DFT results

crystal & space group & theory & result \\
\hline
AlGa$_{2}$In$_{3}$N$_{6}$ & Cm & PBE & computed minimum direct band gap 0.560 eV \\
Pb3ZrTi2O9 & Cmmm & LDA & electron effective mass m* 0.66 m0 \\